Simulation summary

Calculations on an aluminum dopant on a tin site in PbCl2-type SnCl2 (1 in 8) with rev-vdW-DF2 yield a net spin magnetization integrated over the cell of 1 Bohr magnetons and a maximum local spin moment of 0.201 Bohr magnetons.